Simulation summary

| crystal | symmetry | case | method | result |
|---|---|---|---|---|
| SrZn₂Ge₂ | P4/nmm, No. 129 | (100)-oriented surface, film 8.7 angstroms in thickness | r2SCAN | mean distance to the closest neighbouring atom 2.687 Å; z_max − z_min of the slab's atomic positions 6.870 Å; shortest interatomic distance d_min 2.460 Å |
| TaNbCSe2 | P3m1 | sheet, 3 layers | r2SCAN+D3(BJ) | mean distance to the closest neighbouring atom 2.386 Å; separation of the outermost nuclei along the surface normal 23.96 Å; average interlayer spacing 9.045 Å |